DFT-r2SCAN gives ScBC2 [#38] a mean atomic volume of 9.0 Å^3/atom.
DFT-r2SCAN gives CaThF4 [#123] a ΔHf of -3.76 eV/atom.
r2SCAN+rVV10 gives Tl2Hf(BO3)2 [#166] a net magnetization of 0.00 Bohr magnetons per atom.
DFT-r2SCAN predicts that Zr2Fe3Au [#194] has a largest atom-resolved magnetic moment of 2.69 Bohr magnetons, a saturation magnetisation μ_0M_s of 0.00 T, a Fermi-level spin polarization magnitude of 0.0 % and a magnetic energy difference ΔE = E_other − EFM (lowest-energy other order) of -23 meV per magnetic atom.
r2SCAN+U predicts that MnFeF6 [#5] has a largest atom-resolved magnetic moment of 4.04 Bohr magnetons, a saturation magnetisation μ_0M_s of 0.00 T and a magnetic energy difference ΔE = E_other − EFM (lowest-energy other order) of -62 meV per magnetic atom.
DFT-r2SCAN predicts that Y2NiIr6 [#166] has a ρ of 15.13 g/cm^3, a formation energy ΔEcp relative to the most competing phases of -6 meV atom⁻¹, a cohesive energy of 6.77 eV/atom and a N(EF) of 0.86 per eV per atom.
r2SCAN+U gives CsMo3O8 [#164] a ΔHf of -2.08 eV/atom.
r2SCAN+rVV10 predicts that Ce4C2Cl5 [#71] has a largest atom-resolved magnetic moment of 0.97 Bohr magnetons, a saturation magnetisation μ_0M_s of 0.00 T, a Fermi-level spin polarization magnitude of 0.0 % and a magnetic energy difference ΔE = E_other − EFM (lowest-energy other order) of -8 meV per magnetic atom.
DFT-r2SCAN gives V4Cr2C3H3 [#12] (no spin) a ρ of 5.98 g/cm^3, a cohesive energy of 4.93 eV/atom and a N(EF) of 0.45 per eV per atom.
DFT-r2SCAN gives B3AsS2 [R3m] a high-frequency dielectric constant ε∞ (r2SCAN) of 6.58.
DFT-r2SCAN gives Ba2AcNbO6 [#148] a ρ of 6.83 g/cm^3 and a cohesive energy of 6.35 eV/atom.
DFT-HSE06 gives NaGaH4 [#82] a calculated min. direct gap of 6.62 eV.
DFT-r2SCAN predicts that RbBaTa2S6 [#164] has a ΔHf of -1.56 eV/atom.
r2SCAN+rVV10 gives TiSnS3 [#11] a net magnetization of 0.00 Bohr magnetons per atom.
r2SCAN+U+rVV10 predicts that Sr2MnWO6 [#14] has a ΔHf of -2.80 eV/atom.
DFT-PBE gives Ta2RuB2 [#128] a compression modulus of 290 GPa.
DFT-HSE06 gives K4CdZnS4 [#23] a calculated min. direct gap of 3.53 eV.
DFT-r2SCAN gives L21 Fe2TiAl a largest atom-resolved magnetic moment of 0.79 Bohr magnetons and a Fermi-level spin polarization magnitude of 93 %.
DFT-HSE06 gives SrInCrO4 [Pnma] a calculated band gap of 3.88 eV.
r2SCAN+rVV10 predicts that TlCl3 [C2/m] has a mean atomic volume of 27.7 Å^3/atom.
DFT-r2SCAN gives Sr2Mn2ZnP2O2 [#139] a largest atom-resolved magnetic moment of 3.72 Bohr magnetons, a saturation magnetisation μ_0M_s of 0.00 T and a magnetic energy difference ΔE = E_other − EFM (lowest-energy other order) of -566 meV per magnetic atom.
DFT-PBE gives YInS2 [#166] a ΔHf of -1.44 eV/atom.
DFT-HSE06 gives Sn2GeTe3 [#164] a calculated band gap of 0.28 eV.
r2SCAN+rVV10 gives CaIrReO6 [#4] a ΔHf of -1.86 eV/atom.